1. Co3Ge2S2 (R-3m): r²SCAN density of states within about 0.4 eV of the Fermi level 0.408 states/eV per atom, spin polarisation near the Fermi level 45.88 %, largest spin moment on one atom 0.388 μB
2. B27-TiB, Hf replacing Ti (Hf_Ti), 6.25% Hf doping: GGA-PBEsol density of states within about 0.4 eV of the Fermi level 0.534 states/eV per atom
3. HfPtSe2Te2, 2D form: GGA-PBEsol density of states within about 0.4 eV of the Fermi level 0.257 states/eV per atom
4. MnCoNi6 (P4/mmm), neutral vacant Co site (Va_Co), 32 atoms/cell: GGA-PBEsol density of states within about 0.4 eV of the Fermi level 1.220 states/eV per atom, spin polarisation near the Fermi level -36.81 %, net spin moment of the cell 32.84 μB, largest spin moment on one atom 3.195 μB
5. Zr2Ga (I4/mcm), Zn substituting for Ga, 1 in 8: MS2 density of states within about 0.4 eV of the Fermi level 1.034 states/eV per atom
6. Li2AgIn (F-43m): r2SCAN+rVV10 density of states within about 0.4 eV of the Fermi level 0.323 states/eV per atom
7. VNbCN (P3m1), Pb replacing Nb (Pb_Nb), 25% Pb doping: revPBE density of states within about 0.4 eV of the Fermi level 0.511 states/eV per atom
8. Li2CdSiGe2 (R3m): RPBE density of states within about 0.4 eV of the Fermi level 0.224 states/eV per atom
9. TaWSe4 (P-3m1), neutral Ta vacancy, 36-atom cell: r2SCAN+D3(BJ) density of states within about 0.4 eV of the Fermi level 0.321 states/eV per atom
10. WSiC2 (R3m), Ga replacing Si (Ga_Si), substituted fraction x = 1/7: r²SCAN density of states within about 0.4 eV of the Fermi level 0.337 states/eV per atom
11. Hf4C3N (R-3m), Zr replacing Hf (Zr_Hf) (next to 6 C), 25% Zr doping: SCAN density of states within about 0.4 eV of the Fermi level 0.138 states/eV per atom
12. SnGe7C4 (Cm), Al replacing Ge (Al_Ge) (site 1 of 7), substituted fraction x = 1/21: GGA-PBEsol density of states within about 0.4 eV of the Fermi level 0.116 states/eV per atom